Computed values

| formula | symmetry | case | functional | result |
|---|---|---|---|---|
| Zn3CdHg2S6 | P1 | - | PET-OMat-S (machine-learned potential) | transverse speed of sound in a polycrystal 2.060 km/s; elastic Debye temperature 241.0 K |
| YCdInO$_{4}$ | R3m | neutral point defect v$_{\mathrm{In}}$, 28-atom supercell, elemental reference states | MACE-MPA-0 (machine-learned potential) | formation energy 7.19 eV |
| TaSiC2 | P63mc | (10-10) surface, 5.5 Å film | GGA-PBE | electron affinity 4.80 eV |
| Pb$_{2}$SSe | P4/nmm | (100) surface, 8.6 Å thick film | LDA | electron affinity 3.75 eV |